Q: What does MS-PBEl give for PdNiTiSiGe (space group No. 44)?
A: The average DOS within approximately ±0.4 eV of the Fermi level is 0.590 states/eV per atom.

Q: What does HSE give for V_Ga^0 in GaLa3O (space group No. 123) (simulation box of 25 atoms)?
A: The average DOS within approximately ±0.4 eV of the Fermi level is 0.725 states/eV per atom.

Q: What does DFT-LDA give for PtAgF6 (space group R-3)?
A: The average DOS within approximately ±0.4 eV of the Fermi level is 0.640 states/eV per atom.

Task: estimate the HSE result for NbHfVC3 (space group No. 156).
Answer: average DOS within approximately ±0.4 eV of the Fermi level 0.235 states/eV per atom